Computed values

According to LAK on r2SCAN geometries, a Ga atom (bonded to 4 O; 3.42 Å from the defect) at an O vacancy holding two H (charge 0; as two H on metals; the missing O was bonded to 2 In and 1 Ga; nearest metals Ga at 1.9 Å, Ga at 2.7 Å, In at 2.9 Å, Ga at 3.2 Å and In at 3.3 Å) in amorphous InGaO_x (In/Ga = 1/2) (remark: such values missed their lab check; a learned potential made the glass) has a quadrupole coupling C_Q of ⁷¹Ga of -12.2 MHz.
According to LAK on r2SCAN geometries, a Ga atom (neighbours O at 1.87, 1.87, 1.97 and 2.01 Å; H at 1.69 Å; nearest metal Ga at 3.19 Å; 1.69 Å from the defect) at an O vacancy with one H 4.2 Å away (charge -1; as H on metal; the missing O was bonded to 2 In and 2 Ga; the metals nearest to the vacant site are In at 1.6 Å, Zn at 1.8 Å, Ga at 1.9 Å, Ga at 3.1 Å and Ga at 3.6 Å) in amorphous In-Ga-Zn oxide (In:Ga:Zn = 2:3:1) (remark: such values missed their lab check; a learned potential made the glass; it may ionize in a larger cell; metals trap two of the electrons, and in HSE06 such forms are almost never as stable as charge +1) has a quadrupole coupling C_Q of ⁷¹Ga of -7.8 MHz and a field-gradient asymmetry η of 0.37.
At the HSE06 on r2SCAN geometries level, a Ga atom (bonded to 5 O; 3.90 Å from the defect) at interstitial H (charge +1; as a hydroxyl; nearest metals Ga at 2.3 Å, Zn at 2.4 Å, Zn at 2.5 Å, Ga at 2.7 Å and Ga at 2.8 Å) in amorphous Ga-Zn oxide (Ga:Zn = 1:1) (remark: such values missed their lab check; a learned potential made the glass) shows a quadrupole coupling C_Q of ⁷¹Ga of -14.4 MHz.
According to HSE06 on r2SCAN geometries, a Ga atom (bonded to 4 O; 3.44 Å from the defect) at interstitial H (charge -1; as a hydroxyl; nearest metals Ga at 2.4 Å, Ga at 2.5 Å, Ga at 2.6 Å, Ga at 3.1 Å and Ga at 3.2 Å) in amorphous GaZnO_x (Ga/Zn = 5/1) (remark: such values missed their lab check; a learned potential made the glass; metals trap two of the electrons; includes a lasting rearrangement of the glass) has a quadrupole coupling C_Q of ⁷¹Ga of -11.0 MHz.
According to HSE06 on r2SCAN geometries, a Ga atom (bonded to 4 O; 3.58 Å from the defect) at interstitial H (charge +1; as a hydroxyl; nearest metals Ga at 2.4 Å, Ga at 2.5 Å, Ga at 2.7 Å, Ga at 3.0 Å and Ga at 3.5 Å) in glassy Ga2O3 (remark: such values missed their lab check; a learned potential made the glass; includes a lasting rearrangement of the glass) has a quadrupole coupling C_Q of ⁷¹Ga of 15.8 MHz.
According to r²SCAN, a Ga atom (bonded to 4 O at 1.83 to 1.85 Å) in amorphous Ga-Zn oxide (Ga:Zn = 2:1) (defect-free, quenched sample 8) (remark: such values missed their lab check; a learned potential made the glass) has a quadrupole coupling C_Q of ⁷¹Ga of 10.4 MHz and a field-gradient asymmetry η of 0.68.
At the HSE06 on r2SCAN geometries level, a Ga atom (bonded to 4 O; 3.60 Å from the defect) at an O vacancy with one H 2.9 Å away (charge -1; as H on metal; the missing O was bonded to 3 In; the metals nearest to the vacant site are In at 1.9 Å, In at 1.9 Å, In at 2.0 Å, Zn at 2.9 Å and Ga at 3.5 Å) in a-InGaZnO4 model prepared by cooling at 3 K/ps (remark: such values missed their lab check; a learned potential made the glass; metals trap two of the electrons, and in HSE06 such forms are almost never as stable as charge +1; includes a lasting rearrangement of the glass) shows a quadrupole coupling C_Q of ⁷¹Ga of 16.5 MHz.
At the HSE06 on r2SCAN geometries level, a Ga atom (bonded to 4 O at 1.84 to 1.95 Å) in amorphous In-Ga-Zn-O (In:Ga:Zn = 1:1:2) (defect-free, quenched sample 8) (remark: such values missed their lab check; a learned potential made the glass) shows a quadrupole coupling C_Q of ⁷¹Ga of -21.6 MHz.
At the LAK on r2SCAN geometries level, a Ga atom (neighbours O at 1.85, 1.93, 2.02 and 2.14 Å; H at 1.60 Å; nearest metal Zn at 2.77 Å; 1.6 Å from the defect) at an O vacancy with one H 3.7 Å away (charge -1; as H on metal; the missing O was bonded to 1 Ga and 3 Zn; the metals nearest to the vacant site are Ga at 1.3 Å, Ga at 1.7 Å, Zn at 2.3 Å, Zn at 3.3 Å and Zn at 3.4 Å) in amorphous In-Ga-Zn oxide (In:Ga:Zn = 1:3:6) (remark: such values missed their lab check; a learned potential made the glass; metals trap two of the electrons, and in HSE06 such forms are almost never as stable as charge +1; the sign means little, as η is near 1) shows a quadrupole coupling C_Q of ⁷¹Ga of -22.9 MHz and a field-gradient asymmetry η of 1.
According to LAK on r2SCAN geometries, a Ga atom (bonded to 5 O; 3.62 Å from the defect) at an O vacancy holding one H (charge -1; as H on metal; the missing O was bonded to 1 In and 2 Ga; nearest metals Ga at 1.3 Å, Ga at 2.0 Å, In at 2.2 Å, Ga at 3.5 Å and Ga at 3.6 Å) in amorphous In-Ga oxide (In:Ga = 1:5) (remark: such values missed their lab check; a learned potential made the glass; metals trap two of the electrons, and in HSE06 such forms are almost never as stable as charge +1) has a quadrupole coupling C_Q of ⁷¹Ga of 13.3 MHz.
At the r²SCAN level, a Ga atom (with a share of the trapped electrons; neighbours O at 1.94, 1.96 and 1.97 Å; nearest metal Zn at 2.61 Å; 1.34 Å from the defect) at an O vacancy (charge 0; the missing O was bonded to 2 Ga and 1 Zn; nearest metals Ga at 1.3 Å, Zn at 1.9 Å, Ga at 2.7 Å, Zn at 2.8 Å and In at 3.4 Å) in amorphous In-Ga-Zn-O (In:Ga:Zn = 2:1:2) (remark: such values missed their lab check; a learned potential made the glass; includes a lasting rearrangement of the glass) shows a quadrupole coupling C_Q of ⁷¹Ga of -22.6 MHz and a field-gradient asymmetry η of 0.13.
At the r²SCAN level, a Ga atom (bonded to 5 O at 1.89 to 2.03 Å) in amorphous In-Ga-Zn-O (In:Ga:Zn = 3:1:1) (defect-free, quenched sample 6) (remark: such values missed their lab check; a learned potential made the glass) shows a quadrupole coupling C_Q of ⁷¹Ga of 17.8 MHz and a field-gradient asymmetry η of 0.31.
At the r²SCAN level, a Ga atom (neighbours O at 1.82, 1.83 and 1.86 Å; H at 1.60 Å; nearest metal Ga at 3.13 Å; 1.6 Å from the defect) at an O vacancy with one H 2.1 Å away (charge -1; as H on metal; the missing O was bonded to 3 Ga; the metals nearest to the vacant site are Ga at 1.7 Å, In at 1.7 Å, Ga at 2.7 Å, Ga at 3.3 Å and Ga at 3.4 Å) in amorphous In-Ga oxide (In:Ga = 1:1) (remark: such values missed their lab check; a learned potential made the glass; metals trap two of the electrons, and in HSE06 such forms are almost never as stable as charge +1; includes a lasting rearrangement of the glass) shows a quadrupole coupling C_Q of ⁷¹Ga of -11.5 MHz and a field-gradient asymmetry η of 0.62.
At the HSE06 on r2SCAN geometries level, a Ga atom (neighbours O at 1.84, 1.86 and 1.95 Å; H at 1.56 Å; nearest metal Zn at 2.81 Å; 1.56 Å from the defect) at an O vacancy holding two H (charge 0; as two H on metals; the missing O was bonded to 1 In, 1 Ga and 1 Zn; nearest metals Ga at 1.7 Å, Zn at 2.1 Å, In at 2.3 Å, Ga at 3.3 Å and Ga at 3.7 Å) in amorphous In-Ga-Zn-O (In:Ga:Zn = 1:4:1) (remark: such values missed their lab check; a learned potential made the glass; the sign means little, as η is near 1) shows a quadrupole coupling C_Q of ⁷¹Ga of -21.9 MHz and a field-gradient asymmetry η of 0.92.
At the HSE06 on r2SCAN geometries level, a Ga atom (bonded to 4 O; 3.47 Å from the defect) at interstitial H (charge -1; as a hydroxyl; nearest metals Ga at 2.3 Å, Zn at 2.4 Å, Zn at 2.6 Å, Zn at 2.7 Å and Zn at 3.0 Å) in amorphous GaZnO_x (Ga/Zn = 1/2) (remark: such values missed their lab check; a learned potential made the glass; metals trap two of the electrons, and in HSE06 such forms are almost never as stable as charge +1; includes a lasting rearrangement of the glass) shows a quadrupole coupling C_Q of ⁷¹Ga of 15.1 MHz.
According to r²SCAN, a Ga atom (bonded to 5 O; 3.76 Å from the defect) at an O vacancy (charge 0; the missing O was bonded to 1 In and 2 Ga; nearest metals Ga at 1.4 Å, Ga at 1.5 Å, In at 3.3 Å, In at 3.4 Å and Ga at 3.5 Å) in amorphous In-Ga-Zn-O (In:Ga:Zn = 1:2:1) (remark: such values missed their lab check; a learned potential made the glass; includes a lasting rearrangement of the glass; the sign means little, as η is near 1) has a quadrupole coupling C_Q of ⁷¹Ga of -23.0 MHz and a field-gradient asymmetry η of 0.92.